1. cubic ordered In0.25Ga0.75Sb (#215): PET-MAD-S 1.6 (machine-learned potential) average volume per atom 30 Å^3/atom
2. (11-20)-oriented rhombohedral ordered In0.2Al0.8Sb surface (#160), slab thickness = 6.6 Å: PET-OMat-S (machine-learned potential) surface energy γ 0.5 J/m^2
3. monoclinic KSbS2 (#15): GGA-PBE average volume per atom 31 Å^3/atom
4. WMo2S3Se3 (Cm), sheet, 2 layers: PBE+D3(BJ) nearest-neighbor distance averaged over all atoms 2.446 angstrom, z_max − z_min of the atomic positions 9.484 angstrom, mean layer spacing 6.231 angstrom
5. (001)-oriented cubic zirconium dodecaboride surface (#225), slab thickness = 11.1 Å: r²SCAN (remark: doubtful: it includes the strain energy of another functional's geometry) surface energy γ 4.0 J/m^2
6. diamond-cubic Ge (Fd-3m): r2SCAN+rVV10 incompressibility 76 GPa [measured: bulk modulus 77 GPa (298 K)]
7. cubic SrTiO3 (Pm-3m), N substituting for O, 1 in 24: r2SCAN+D3(BJ)-ATM energy of substitution 5.6 eV
8. rhombohedral TiTaCN (#160), S-on-C substitution, 1-in-7 replacement: GGA-PBEsol DOS near EF (about ±0.4 eV) 0.382 states/eV per atom
9. orthorhombic TiNbGe4 (#38): GGA-PBE cell parameter a 3.747 angstrom, b 3.709 angstrom, unit-cell edge length c 14.40 angstrom, D_calc 7.157 g/cc, nearest-neighbor distance averaged over all atoms 2.651 angstrom, minimum distance between any two atoms 2.608 angstrom
10. GeBiSb3Se7 (P3m1), neutral Se-on-Sb antisite (site 3 of 3), 36-atom cell: DFT-LDA (remark: doubtful) total spin moment ms of the cell 0.001 μB, highest spin moment of any atom 0.000 μB
11. C15 ZrMo2, Y-on-Zr substitution, 1-in-8 replacement: r²SCAN DOS near EF (about ±0.4 eV) 0.613 states/eV per atom
12. monoclinic Sn3S4Se2 (#12), sheet, layer count 1: PET-MAD-S 1.6+D3(BJ) (machine-learned potential) cleaving energy 0.3 J/m^2
13. rhombohedral ordered AlP0.25As0.75 (#160), Sn-on-Al substitution (site 1 of 4), +3% (0001) biaxial strain ({111} of the parent cubic lattice), 1 out of 16 replaced: DFT-LDA computed energy of the lowest unoccupied state relative to the highest occupied state 0.000 eV
14. ZrO2, (100) film, about 10 Å thick, with S for the outermost O: GGA-PBE valence band maximum below the vacuum level 6.6 eV
15. tetragonal ordered CdSe0.5S0.5 (#115): GGA-PBE θD from the mean sound velocity 191.1 K
16. (311)-oriented cubic strontium fluoride surface (#225), slab thickness = 13.9 Å: GGA-PBE (remark: doubtful: the cell's symmetry or starting geometry may have kept it from a lower structure) electron affinity (EA) 1.5 eV
17. L10 NiFe (P4/mmm), (110) surface, 5.2 Å film: GGA-PBEsol nearest-neighbor distance averaged over all atoms 2.440 angstrom, vertical distance between the film's topmost and bottommost nuclei 3.456 angstrom, minimum distance between any two atoms 2.428 angstrom
18. cristobalite-like boron phosphate, Si-on-P substitution, 1-in-5 replacement: GGA-PBEsol energy of substitution 1.4 eV
19. tetragonal ordered GaSb0.25As0.5P0.25 (#111): GFN1-xTB (tight binding) incompressibility 59 GPa
20. tetragonal Mn2CoPtNi12 (#139): GGA-PBE DOS near EF (about ±0.4 eV) 1.273 states/eV per atom, DOS spin polarization near EF -43.14 %, highest spin moment of any atom 3.370 μB, mixing energy relative to MnCoNi6 and MnPtNi6 in the P4/mmm structure 3.773 meV per atom
21. BiSbI6, sheet: GGA-PBE cell parameter a 7.746 angstrom, nearest-neighbor distance averaged over all atoms 3.068 angstrom, z_max − z_min of the atomic positions 3.611 angstrom, mean I–neighbor distance (2 nearest neighbors) 3.090 angstrom
22. tetragonal BaPdF4 (#140), neutral missing Ba atom, 24-atom simulation cell: PW91 total spin moment ms of the cell 2 μB, highest spin moment of any atom 0.422 μB
23. A-type yttrium oxide (#164): HSE06@PBE computed bandgap 5.9 eV [measured: Y2O3 (cubic, Ia-3): band gap 5.6 eV]
24. monoclinic Hf5C3N2 (#12), O-on-C substitution (site 1 of 2), 1-in-9 replacement: r²SCAN DOS near EF (about ±0.4 eV) 0.213 states/eV per atom